At the r2SCAN+rVV10 level, the band of the Si-H stretch of SiH bonded to three Si (4 modes per cell) at the reacting site after the step BCl3(g) → BCl2* + Cl* (at two bonded surface atoms (bare Si and bare Si)) on otherwise hydrogen-terminated Si(110) surface (1.3 nm² cell) (remark: the product may have lower forms) shows a harmonic wave number of the lowest-energy mode in the band of 2175 cm-1, a harmonic vibrational frequency of the band's highest mode of 2196 cm-1, a harmonic frequency ω seen with the IR field perpendicular to the surface plane of 2182 cm-1 and an ω$_{harm}$ (E ∥ surface) of 2177 cm-1. At the r2SCAN+rVV10 level, the band of the antisymmetric C-H stretch of CH3 bonded to Si (6 modes per cell) at the reacting site after the step SiMe3(NMe2) → SiMe3* + NMe2* on Mo(110) with O occupying threefold hollows at half-monolayer coverage, (2×1) (1.1 nm² cell) (remark: such values missed their lab check in r2SCAN+rVV10; the product may have lower forms) shows a harmonic wave number of the lowest-energy mode in the band of 3069 cm-1 and a harmonic vibrational frequency of the band's highest mode of 3131 cm-1. At the r2SCAN+rVV10 level, the band of the bend of OH bonded to Si (2 modes per cell) at the reacting site after the step Hf-O-H* + GaMe3 → Hf-O-GaMe2* + CH4 (earlier: HfCl4 binds at O-H and loses Cl as HCl, then H2O replaces the grafted group's Cl with OH, releasing HCl (three times)) on hydroxylated α-cristobalite SiO$_2$(101) (single silanols, 4.9 OH/nm²) (1.6 nm² cell) (remark: such values missed their lab check in r2SCAN+rVV10; the product may have lower forms) shows a harmonic wave number of the lowest-energy mode in the band of 1021 cm-1, a harmonic vibrational frequency of the band's highest mode of 1054 cm-1, a harmonic frequency ω seen with the IR field perpendicular to the surface plane of 1054 cm-1 and an ω$_{harm}$ (E ∥ surface) of 1024 cm-1. At the r2SCAN+rVV10 level, the band of the antisymmetric deformation of CH3 bonded to N (the lower in wavenumber of 2 such; 2 modes per cell) at the reacting site before the step SiMe3* → SiMe2* + Me* (earlier: SiMe3(NMe2) dissociates at its bond to NMe2) on clean Ir(111) surface (1.0 nm² cell) (remark: such values missed their lab check in r2SCAN+rVV10) shows a harmonic wave number of the lowest-energy mode in the band of 1382 cm-1 and a harmonic vibrational frequency of the band's highest mode of 1406 cm-1. According to r2SCAN+rVV10, the band of the rock of NH2 bonded to Si (mixed with the Si-N stretch of NH2 bonded to Si; motion of the slab's own bonds; the higher in wavenumber of 2 such; 5 modes per cell) at the reacting site before the step N-MoF5* + NH3 → N-MoF4(NH2)* + HF (earlier: MoF6 binds at N-H and loses F as HF; one surface proton had also moved) on β-phase Si$_3$N$_4$ (0001) surface with areal densities of 6.0 NH$_2$/nm² and 6.0 NH/nm² (1.5 nm² cell) (remark: such values missed their lab check in r2SCAN+rVV10) has a harmonic wave number of the lowest-energy mode in the band of 848 cm-1, a harmonic vibrational frequency of the band's highest mode of 913 cm-1, a harmonic frequency ω seen with the IR field perpendicular to the surface plane of 894 cm-1 and an ω$_{harm}$ (E ∥ surface) of 868 cm-1.